## As2NiU (P4/nmm, #129)
Meep, on r2SCAN results
wire-grid extinction ratio at 365 nm: 29.7 dB
wire-grid transmittance at 365 nm: 65 %

## As4Sr3 (Fdd2, #43)
G0W0 with spin-orbit coupling results
theoretical band gap: 1.4 eV

## AgC3Ti4 (P6_3/mmc, #194)
r²SCAN results
formation energy: -0.8 eV/atom

## CuZnAlTe3 (Cm)
Boltzmann equation in r2SCAN+rVV10 results
share of the lattice thermal conductivity that is tunnelling between modes at 300 K by the Boltzmann equation in r2SCAN: 0.44 %
ratio of the best direction's lattice thermal conductivity to the worst's at 300 K by the Boltzmann equation in r2SCAN: 1.20
lattice thermal conductivity in its worst direction at 300 K by the Boltzmann equation in r2SCAN: 10.29 W/(m K)
mean width of the phonons, as a share of their frequency, at 300 K by the Boltzmann equation in r2SCAN: 1.11 %
mean lattice thermal conductivity in r2SCAN with dispersion forces at 300 K: 11.14 W/(m K)

## ErCu2Ga2 (P4/nmm)
r²SCAN results
redness a* less yellowness b*: -3.8

## monoclinic Cu2S3Si (Cc, #9), (13-3)-oriented surface
r2SCAN+rVV10 results
remark: may be polar
surface energy: 0.7 J/m2

## GaMn2Pd4Sb (P4/mmm, #123)
r²SCAN results
formation energy: -0.5 eV/atom

## BeCd3O4 (I-42m, #121)
r²SCAN results
formation energy: -1.6 eV/atom

## monoclinic strontium metaniobate, (012)-oriented surface
r²SCAN results
ionization energy: 6.1 eV

## thorite (thorium(IV) silicate), (100)-oriented surface
r²SCAN results
surface energy: 0.9 J/m2

## AlO6Ta2 (P2_1/c, #14), temperature: 300
r²SCAN results
lattice thermal conductivity along c at 300 K by the Boltzmann equation in r2SCAN: 8.67 W/(m K)

## MoO6Tm2 (C2/c, #15)
HSE06 results
remark: 4f moments left out
net magnetic moment: 0.0 μB/atom